Computed values

OH-terminated amorphous SiO<sub>2</sub> (4.1 OH nm⁻²), reaction MoF6 → MoF5* + F* at a full inhibitor layer of trimethoxy(propyl)silane (bound by Si(nPr)(OMe)3 + H* → SiC5H13O2* + CH4O; 2.8 per nm²), surface cell area 1.45 nm², p = 10 Pa | transition-state theory on r2SCAN+rVV10 (remark: not checked against measurements; an inhibitor lifts off the surface, over an unknown barrier; an unconfirmed saddle; includes a rearrangement of the surface; one patch of a glass that a learned potential made; the product can fall back, so it assumes a further step that takes 1 s; the slab has a lower form; with estimated vibrations) | log10(net TOF / s⁻¹) at 250 °C, without competing reactions: -12.7 | log10(net TOF / s⁻¹) at 400 °C, without competing reactions: -12.6 | log10(net TOF / s⁻¹) at 550 °C, without competing reactions: -12.5